Computed values

one-shot HSE06 on r²SCAN+rVV10 orbitals and geometries predicts that a freestanding (100)-oriented Hf0.5Zr0.5O2 thin film 8 cation layers thick, cut from the ferroelectric orthorhombic Pca2_1 phase (polar axis c, Hf and Zr in alternate planes, bare) (remark: this method missed its lab check; the k-mesh can miss a band edge) has a depth of the bulk valence band maximum below the vacuum level of the positive polar face of 8.50 eV and a bulk-referenced ionization potential of the negatively polarized surface of 8.80 eV.
HSE06 on r²SCAN+rVV10 geometries predicts that a cubic-derived (Fm-3m) HfO2 (100) film with 8 layers of metal ions and vacuum on both sides (bare, held to its symmetry) (remark: this method missed its lab check; keeps its phase only while its symmetry is held; the k-mesh can miss a band edge) has an E_vac − E_VBM(bulk) averaged over both surfaces of 8.88 eV.